First-principles data

Task: estimate the LAK on r2SCAN geometries result for an O atom (bonded to 1 In, 1 Ga and 1 Zn; 2.71 Å from the defect) at an O vacancy holding one H (charge +1; as H on metal; the missing O was bonded to 1 In, 1 Ga and 2 Zn; nearest metals Ga at 1.9 Å, Zn at 2.0 Å, In at 2.3 Å, Zn at 2.6 Å and Ga at 3.5 Å) in low-density amorphous structure of InGaZnO4 at 5.53 grams per cubic centimetre (remark: such values missed their lab check; a learned potential made the glass).
Answer: oxygen-17 quadrupolar coupling C_Q 5.34 MHz